Simulation summary

formula & symmetry & system & functional & remark & result \\
\hline
SnGeSi4 & P3m1 & neutral silicon antisite on the tin site (Si_Sn) (next to 3 Ge and 1 Si), calculated in a cell of 36 atoms & BEEF-vdW & - & density of states within about 0.4 eV of the Fermi level 0.048 states/eV per atom \\
CaZrIr4Si4 & P4/mmm & - & hybrid DFT (HSE06) & - & density of states within about 0.4 eV of the Fermi level 0.224 states/eV per atom \\
Sc5Ir3 & P6_3/mcm & - & MS-B86bl & - & density of states within about 0.4 eV of the Fermi level 0.751 states/eV per atom \\
Ni4Cu3Al & Pmm2 & mercury substituting for aluminum (Hg_Al), 1/4 substitution & hybrid DFT (HSE06) & - & density of states within about 0.4 eV of the Fermi level 0.481 states/eV per atom \\
Zn5NiSe8 & F-43m & - & DFT (r2SCAN) & - & density of states within about 0.4 eV of the Fermi level 0.706 states/eV per atom \\
Co2AuS4 & I41/amd & Cu substituting for Au, 1 in 4 & DFT (PBEsol) & doubtful: it relaxed to a cell whose proportions differ from the given one's by over 8% & density of states within about 0.4 eV of the Fermi level 0.462 states/eV per atom \\
Cr5Te6Se2 & C2/m & - & DFT (r2SCAN) & - & density of states within about 0.4 eV of the Fermi level 0.322 states/eV per atom; spin polarisation near the Fermi level 52.94 %; largest spin moment on one atom 3.307 μB \\
CoAl2 & P4/mmm & neutral Al vacancy, 24-atom cell & hybrid DFT (HSE06) & - & density of states within about 0.4 eV of the Fermi level 0.271 states/eV per atom \\
1T-TaS2 & P-3m1 & Sb substituting for Ta, 1 in 9 & HSE06+D3(BJ) & - & density of states within about 0.4 eV of the Fermi level 0.271 states/eV per atom \\
La2AsSe & Pmmn & Sb substituting for As, 1 in 8 & BEEF-vdW & - & density of states within about 0.4 eV of the Fermi level 0.504 states/eV per atom \\
Fe4Co5Ni7 & P2/m & neutral iron antisite on the nickel site (Fe_Ni) (site 4 of 4), calculated in a cell of 32 atoms & DFT (r2SCAN) & - & density of states within about 0.4 eV of the Fermi level 0.669 states/eV per atom; spin polarisation near the Fermi level -61.07 %; net spin moment of the cell 52.66 μB; largest spin moment on one atom 3.052 μB \\
A-site-ordered spinel CuInCr4S8 & - & tin substituting for chromium (Sn_Cr), 1/8 substitution & DFT (r2SCAN) & - & density of states within about 0.4 eV of the Fermi level 0.124 states/eV per atom; spin polarisation near the Fermi level 0.71 %; net spin moment of the cell 20.04 μB; largest spin moment on one atom 3.014 μB \\
Ru2Co3Ni5 & P3m1 & Pt substituting for Ni (site 4 of 5), 20% Pt & optB88-vdW & - & density of states within about 0.4 eV of the Fermi level 1.311 states/eV per atom; spin polarisation near the Fermi level -36.72 %; net spin moment of the cell 6.873 μB; largest spin moment on one atom 1.741 μB \\
PdAu & C2/m & neutral H interstitial, 36-atom cell & HSE03 & doubtful: the average over energy may be far from the value at the Fermi level itself, and can even change the other way & density of states within about 0.4 eV of the Fermi level 0.479 states/eV per atom \\
La5Ni2Al & Fmmm & Fe substituting for Ni, 1 in 8 & DFT-LDA & - & density of states within about 0.4 eV of the Fermi level 1.074 states/eV per atom \\
Ba2Cu4SnSb3 & P-4m2 & - & r2SCAN+SOC & - & density of states within about 0.4 eV of the Fermi level 0.322 states/eV per atom \\